Calculated properties

compound, space group, case, method, remark, result
Fe3Si2, R-3m, -, hybrid DFT (HSE06), -, magnetization M 1.40 μB/atom
Ta2AgCo3Ni2, Cmmm, -, MACE-MPA-0 (machine-learned potential), -, minimum optical phonon frequency ω_min at the Γ point (imaginary modes negative) 102.7 cm⁻¹
CsGeO6Cl, P312, "ε_[11-20] = -1.6%, uniaxial", mBEEF, doubtful, directionally averaged hole effective mass (harmonic mean) 5.881 mₑ
VSe, Cmcm, -, DFT (PBEsol), -, θD from elastic constants 366.8 K
NbF5, P4/n, -, EV93, doubtful, CBM effective mass 3.90 mₑ
Ba2HfBiO6, P2_1/c, with the lattice vectors of Sr2HfBiO6, DFT (PBEsol), -, mean nearest-neighbor separation 2.168 Å; mean distance between the barium site and the 8 closest atoms 2.827 Å
Cu4LiAl, C2/m, -, DFT (PBEsol), without LO-TO splitting, highest-frequency Γ mode without LO–TO splitting 509 cm⁻¹
Co2PdCu2, C2/m, -, optPBE-vdW, doubtful: it includes the strain energy of another functional's geometry, ΔEf 0.10 eV/atom
Hf3NbCN2, Imm2, "ε_[001] = +0.5%, uniaxial", DFT (r2SCAN), -, a 4.432 Å; unit-cell parameter b 4.546 Å; cell length c 9.149 Å; volumetric mass density 12.04 g/cm3; mean nearest-neighbor separation 2.204 Å; shortest C–X distance (X in the first shell) 2.221 Å
Hf2ReMn3, R-3m, -, MACE-MPA-0 (machine-learned potential), -, arithmetic mean of the Voigt and Reuss shear moduli 55.12 GPa; VRH-averaged elastic modulus E 151.2 GPa; C11 277.8 GPa; C12 154.8 GPa; C13 150.1 GPa; C33 303.0 GPa
PdO2F5, P1, pressure: 1.5 GPa, r2SCAN+D3(BJ), -, reflectance (589 nm) 13.40 %; optical constant n at 193 nm 0.432; extinction coefficient at 193 nm 1.758
Ti3AlN2, P63/mmc, -, SevenNet-l3i5 (machine-learned potential), -, V/N 12.0 Å³ per atom
C14H22CuN4, P-1, pressure: 1 GPa, M06-SX, -, computed energy band gap 3.91 eV
Y3AsS3, Cm, with the lattice vectors of In3AsS3, hybrid DFT (HSE06), -, computed energy band gap 2.28 eV
CuSiP2, I-42d, -3.6% uniaxial strain along [100], hybrid DFT (HSE06), -, N(E) within ~0.2 eV of EF 0.410 states/eV per atom
PtAg3, Pm-3m, +2.4% shear deformation between [001] and [110], MACE-MPA-0 (machine-learned potential), -, ΔE vs. the undeformed cell 1.714 meV atom⁻¹; shear component of the stress tensor 1.328 GPa